Simulation summary

periclase (magnesium monoxide), Sc_Mg-V_Mg pair, charge 0, spin 1/2, about Cs symmetry, nucleus: O with 6 Mg at 2.08 to 2.14 Å, 2.93 Å from the atom with the most spin
functional: PBEsol on HSE06 geometries
remark: HSE06, which gave the structure, may spread the hole too far
isotropic hyperfine parameter a for ¹⁷O: -1.48 MHz
¹⁷O dipolar hyperfine coupling T (A∥ = a_iso + 2T): -6.80 MHz
¹⁷O quadrupolar coupling constant CQ: -0.79 MHz
Voronoi spin population of the atom: 0.042 electrons

α-aluminium oxide (R-3c), F_O-F_O pair, charge +1, spin 1/2, about C2 symmetry, nucleus: O with 4 Al at 1.86 to 1.99 Å, 1.99 Å from the atom with the most spin
functional: PBEsol on HSE06 geometries
remark: this charge is never the stable one
isotropic hyperfine parameter a for ¹⁷O: -161 MHz
¹⁷O dipolar hyperfine coupling T (A∥ = a_iso + 2T): -11.8 MHz
¹⁷O quadrupolar coupling constant CQ: 2.10 MHz
Voronoi spin population of the atom: 0.095 electrons

InGaZnO4 (P2/m), W on In's site next to interstitial F, Ga and Zn ordered in rows, charge +1, spin 1/2, on the In site with 6 O at a mean 2.19 Å, about Cs symmetry, nucleus: O with 1 Zn at 2.05 Å, 1 W at 2.08 Å and 2 In at 2.13 to 2.19 Å, 2.08 Å from the atom with the most spin, mean of 2 alike
functional: r2SCAN on HSE06 geometries
remark: sensitive to the k-mesh; in a test radical the isotropic part was over 25% off the all-electron value
isotropic hyperfine parameter a for ¹⁷O: -7.43 MHz
¹⁷O dipolar hyperfine coupling T (A∥ = a_iso + 2T): -3.57 MHz

orthorhombic hafnium dioxide (Pca21), Sc_Hf-V_O pair, charge +2, spin 1/2, on the O site with 3 Hf at a mean 2.10 Å, about C1 symmetry, nucleus: O with 3 Hf at 2.10 to 2.14 Å, 2.59 Å from the atom with the most spin
functional: HSE06 hybrid DFT
remark: the electron may be partly the host's own
isotropic hyperfine parameter a for ¹⁷O: -6.59 MHz
¹⁷O dipolar hyperfine coupling T (A∥ = a_iso + 2T): -6.35 MHz
¹⁷O quadrupolar coupling constant CQ: 1.13 MHz
ηQ: 0.64
Voronoi spin population of the atom: 0.034 electrons
spin-up minus spin-down s occupation in the atom's PAW sphere: 0.001 electrons

HfZrO4 (Pc), Si on Hf's site next to W on Hf's site, polar orthorhombic phase, Hf and Zr in alternate (001) planes, charge 0, spin 1, about C1 symmetry, nucleus: O with 1 W at 2.08 Å, 2 Zr at 2.15 to 2.23 Å and 1 Hf at 2.24 Å, 2.08 Å from the atom with the most spin
functional: r2SCAN on HSE06 geometries
remark: in a test radical the isotropic part was over 25% off the all-electron value
isotropic hyperfine parameter a for ¹⁷O: -2.09 MHz
¹⁷O dipolar hyperfine coupling T (A∥ = a_iso + 2T): 1.70 MHz

monoclinic zirconium oxide (P21/c), C_O-Hf_Zr pair, charge +3, spin 1/2, on the O site with 3 Zr at a mean 2.09 Å, about C1 symmetry, nucleus: O with 1 C at 1.39 Å and 3 Zr at 2.21 to 2.63 Å, 1.39 Å from the atom with the most spin
functional: r2SCAN on HSE06 geometries
remark: in a test radical the isotropic part was over 25% off the all-electron value
isotropic hyperfine parameter a for ¹⁷O: -18.7 MHz
¹⁷O dipolar hyperfine coupling T (A∥ = a_iso + 2T): -13.9 MHz

wurtzite ZnO (P63mc), Cu on Zn's site next to S on O's site, charge +1, spin 1, about Cs symmetry, nucleus: O with 1 Cu at 1.88 Å and 3 Zn at 1.98 to 2.02 Å, 1.88 Å from the atom with the most spin, mean of 2 alike
functional: HSE06 hybrid DFT
isotropic hyperfine parameter a for ¹⁷O: -14.4 MHz
¹⁷O dipolar hyperfine coupling T (A∥ = a_iso + 2T): -9.24 MHz
¹⁷O quadrupolar coupling constant CQ: -1.70 MHz
ηQ: 0.23
Voronoi spin population of the atom: 0.150 electrons
spin-up minus spin-down s occupation in the atom's PAW sphere: 0.004 electrons

bixbyite indium sesquioxide (Ia-3), C_O, charge +3, spin 1/2, about C1 symmetry, nucleus: O with 4 In at 2.16 to 2.24 Å, 3.35 Å from the atom with the most spin
functional: PBEsol on HSE06 geometries
remark: this charge is never the stable one
isotropic hyperfine parameter a for ¹⁷O: -44.4 MHz
¹⁷O dipolar hyperfine coupling T (A∥ = a_iso + 2T): -5.70 MHz
¹⁷O quadrupolar coupling constant CQ: 1.49 MHz
Voronoi spin population of the atom: 0.049 electrons

rutile SnO2 (P42/mnm), Hg on Sn's site, charge +1, spin 1/2, about C2h symmetry, nucleus: O with 2 Sn at 2.03 to 2.04 Å and 1 Hg at 2.21 Å, with the most spin, mean of 2 alike
functional: r2SCAN on HSE06 geometries
remark: in a test radical the isotropic part was over 25% off the all-electron value
isotropic hyperfine parameter a for ¹⁷O: -69.0 MHz
¹⁷O dipolar hyperfine coupling T (A∥ = a_iso + 2T): -46.1 MHz

beta-gallia, Mg_Ga-Zn_Ga pair, charge 0, spin 1, on the Ga site with 4 O at a mean 1.84 Å and the Ga site with 6 O at a mean 2.00 Å, about C1 symmetry, nucleus: O with 3 Ga at 1.87 to 2.00 Å, 3.97 Å from the atom with the most spin
functional: HSE06 hybrid DFT
remark: the ground state is unsure
isotropic hyperfine parameter a for ¹⁷O: -23.5 MHz
¹⁷O dipolar hyperfine coupling T (A∥ = a_iso + 2T): -17.6 MHz
¹⁷O quadrupolar coupling constant CQ: 1.79 MHz
ηQ: 0.10
Voronoi spin population of the atom: 0.205 electrons
spin-up minus spin-down s occupation in the atom's PAW sphere: 0.007 electrons

rutile GeO2 (P42/mnm), Si on Ge's site next to a vacancy of Ge, charge -2, spin 1, about C1 symmetry, nucleus: O with 3 Ge at 1.88 to 1.93 Å, 2.48 Å from the atom with the most spin
functional: r2SCAN on HSE06 geometries
remark: in a test radical the isotropic part was over 25% off the all-electron value
isotropic hyperfine parameter a for ¹⁷O: -8.78 MHz
¹⁷O dipolar hyperfine coupling T (A∥ = a_iso + 2T): -7.60 MHz

alpha-quartz silicon(IV) oxide (P3221), Mg_Si-K_i pair, charge 0, spin 1/2, about C1 symmetry, nucleus: O with 2 Si at 1.62 Å, 2.54 Å from the atom with the most spin
functional: PBEsol on HSE06 geometries
remark: HSE06, which gave the structure, may spread the hole too far
isotropic hyperfine parameter a for ¹⁷O: -5.39 MHz
¹⁷O dipolar hyperfine coupling T (A∥ = a_iso + 2T): -10.3 MHz
¹⁷O quadrupolar coupling constant CQ: -4.61 MHz
Voronoi spin population of the atom: 0.060 electrons

zircon-type hafnium(IV) silicate, Ti_Hf, charge -1, spin 1/2, about D2d symmetry, nucleus: O with 1 Si at 1.62 Å and 2 Hf at 2.12 to 2.25 Å, 4.05 Å from the atom with the most spin, mean of 8 alike
functional: DD-PBE0 on HSE06 geometries
isotropic hyperfine parameter a for ¹⁷O: -0.21 MHz
¹⁷O dipolar hyperfine coupling T (A∥ = a_iso + 2T): -0.19 MHz
Voronoi spin population of the atom: 0.000 electrons

rutile titanium(IV) oxide (P42/mnm), Ir_Ti, charge +3, spin 1, about D2h symmetry, nucleus: O with 1 Ir at 1.89 Å and 2 Ti at 2.10 Å, 1.89 Å from the atom with the most spin, mean of 2 alike
functional: r2SCAN on HSE06 geometries
remark: the ground state is unsure; in a test radical the isotropic part was over 25% off the all-electron value
isotropic hyperfine parameter a for ¹⁷O: 3.71 MHz
¹⁷O dipolar hyperfine coupling T (A∥ = a_iso + 2T): 9.20 MHz

cubic yttrium(III) oxide, Al_Y-Ge_Y pair, charge 0, spin 1/2, on the Y site with 6 O at a mean 2.28 Å and the Y site with 6 O at a mean 2.28 Å, about C1 symmetry, nucleus: O with 1 Ge at 1.89 Å and 3 Y at 2.37 to 2.47 Å, 1.89 Å from the atom with the most spin
functional: r2SCAN on HSE06 geometries
remark: this charge is never the stable one; in a test radical the isotropic part was over 25% off the all-electron value
isotropic hyperfine parameter a for ¹⁷O: -65.4 MHz
¹⁷O dipolar hyperfine coupling T (A∥ = a_iso + 2T): -16.4 MHz

hexagonal lanthanum(III) oxide, Ge_La-H_i pair, charge +1, spin 1/2, about Cs symmetry, nucleus: O with 1 Ge at 1.93 Å and 3 La at 2.53 to 2.58 Å, 1.93 Å from the atom with the most spin, mean of 2 alike
functional: r2SCAN on HSE06 geometries
remark: this charge is never the stable one; in a test radical the isotropic part was over 25% off the all-electron value
isotropic hyperfine parameter a for ¹⁷O: -110 MHz
¹⁷O dipolar hyperfine coupling T (A∥ = a_iso + 2T): -21.5 MHz

zircon (ZrSiO4), F_O-La_Zr pair, charge -1, spin 1/2, about Cs symmetry, nucleus: O with 1 Si at 1.61 Å and 2 Zr at 2.18 to 2.21 Å, 2.21 Å from the atom with the most spin, mean of 2 alike
functional: r2SCAN on HSE06 geometries
remark: this charge is never the stable one; in a test radical the isotropic part was over 25% off the all-electron value
isotropic hyperfine parameter a for ¹⁷O: 2.14 MHz
¹⁷O dipolar hyperfine coupling T (A∥ = a_iso + 2T): -1.26 MHz